DFT results

| compound | symmetry | case | method | remark | result |
|---|---|---|---|---|---|
| RbLi2F3 | Immm | (100) surface, 5.8 Å film | HISS | - | E_vac − E_VBM 9.1 eV |
| Nb3Zn | Pm-3n | Hg substituting for Zn, 1 in 8 | r²SCAN | - | DOS within ~0.4 eV of E_F 1.163 states/eV per atom |
| HfB12 (001) surface | No. 225 | film thickness 3.7 Å | GGA-PBEsol | - | DOS within ~0.2 eV of E_F 0.474 states/eV per atom |
| MgPt5Ag2 | I4/mmm | (100) surface, 3.9 Å film | HSE | - | calculated bandgap energy 0.0 eV |
| SrLa4Se5 | I4/mmm | - | vdW-DF3-opt1 | - | DOS within ~0.2 eV of E_F 0.521 states/eV per atom |
| Nb2Mo2O11 | R-3m | sheet, 2 layers | HSE12 | - | electron effective mass 0.55 mₑ |
| La2Pd3AuGa4 | No. 115 | - | r²SCAN | - | DOS within ~0.4 eV of E_F 0.619 states/eV per atom |
| La2AlSi | - | slab cut parallel to the (110) plane, ~10 Å thick, indexed on the ordered crystal's axes | GGA-PBEsol | - | DOS within ~0.2 eV of E_F 0.743 states/eV per atom |
| MgCoCuO4 | Imma | neutral Co vacancy, 28-atom cell | r2SCAN+rVV10 | doubtful: the moment doesn't fit the electron count, so bands are partly filled on this k-mesh | net μ_spin per cell 10.15 Bohr magnetons; largest single-site spin moment (m_max) 0.996 Bohr magnetons |
| SrRh2O6 (11-20) surface | No. 162 | film thickness 7.8 Å | r2SCAN+D3(BJ)-ATM | doubtful: it includes the strain energy of another functional's geometry | surface energy σ 1.2 J m⁻² |
| Sr2AgAuO4 | C2/m | neutral Ag-on-Sr antisite, 24-atom cell | r2SCAN+D3(BJ) | - | largest single-site spin moment (m_max) 0.202 Bohr magnetons |
| Gd3CuO6 | No. 2 | - | r²SCAN | - | elastic-constant Debye temperature T_D 384.8 K |